DFT results

Crystal  Space group  Case  Functional  Remark  Surface formation energy [J m⁻²]
hexagonal CdSnS2 (11-20)  #186  9.9 Å thick layer  PBEsol  -  0.21
tetragonal Ba3LaO4 (1 0 0)  #139  5.4 Å thick layer  HSE06  doubtful: it includes the strain energy of another functional's geometry  0.17
tetragonal YSc2Ni3 (1 1 0)  #123  6.8 Å thick layer  PBEsol  -  1.38
orthorhombic MgLaNiAl (1 1 0)  #36  4.0 Å thick layer  r²SCAN  -  1.10
tetragonal LaPdZnGe2 (1 0 0)  #119  4.2 Å thick layer  MS-PBEl  doubtful: it includes the strain energy of another functional's geometry  1.18
tetragonal NiZnAl4 (1 1 0)  #141  10.2 Å thick layer  SevenNet-l3i5 (machine-learned potential)  -  1.13
tetragonal AgHg2AlS4 (1 0 0)  #121  14.4 Å thick layer  PET-OMat-S (machine-learned potential)  -  0.27
monoclinic SrCaO4 (0 1 0)  #12  7.1 Å thick layer  r²SCAN+D4  -  0.79